DFT results

When InP (F-43m) with Tl on 3.12% of the In sites (6.1×10²⁰ cm⁻³) (periodic array of neutral dopants, at the undoped r2SCAN+rVV10 lattice, no spin-orbit coupling) is calculated with TASK on r2SCAN geometries (remark: not checked against measurements), the free carriers per dopant in the host bands is 0.00. When GaSb:Ge (F-43m, [Ge] = 1.1×10²¹ cm⁻³, 6.25% of the Sb sublattice) (ordered neutral dopants, r2SCAN+rVV10 lattice parameters of the pristine host, spin-orbit coupling neglected) is calculated with LAK on r2SCAN geometries (remark: the same calculation in HSE06 missed its lab check), the Burstein–Moss shift of the undoped host at the same hole concentration in the rigid-band approximation is 0.706 eV, the rigid-band optical mass of the undoped host at the same hole density is 0.354 m0 and the ħω_p (unscreened, undoped host in the RBA, equal hole density) is 2.07 eV. We ran B3LYP-D4/C-PCM on the second intermediate in the aqueous cleavage of the Si-H bond of SiH3-H by water (helped by NH3) (3 further explicit waters, etchant at 1 mol/L, associative path; at this point: with the bond broken and a new group on the center) and found that its d(Si–H) for the bond to the leaving group is 3.437 Å, its length of the new Si-O bond is 1.648 Å and its angle between the newly formed bond and the leaving-group bond is 37 °. We ran r2SCAN+rVV10 on the band of the Hf-Cl stretch of Cl bonded to Hf (the higher in wavenumber of 2 such; one mode per cell) at the reacting site after the step HfCl4 → HfCl3* + Cl* on bare InAs(110) (1.6 nm² cell) (remark: the product may have lower forms) and found that its mean bond distance of the stretching bonds is 2.286 Å.